Simulation summary

compound & symmetry & theory & zero-frequency birefringence at the independent-particle level & static refractive index in the independent-particle approximation \\
\hline
orthorhombic Ge3 Mo3 O16 Zn4 & #26 & r2SCAN with independent particles and HSE06's gap, at long wavelengths & 0.321 & 2.27 \\
trigonal F6 K2 Se1 & #164 & r2SCAN with independent particles and HSE06's gap, at long wavelengths & 0.027 & 1.63 \\
LiCuS & P63/mmc & r2SCAN+rVV10 with independent particles and HSE06's gap, at long wavelengths & 0.317 & 2.57 \\
Ba3Zr2O7 & I4/mmm & r2SCAN with independent particles and HSE06's gap, at long wavelengths & 0.030 & 2.00 \\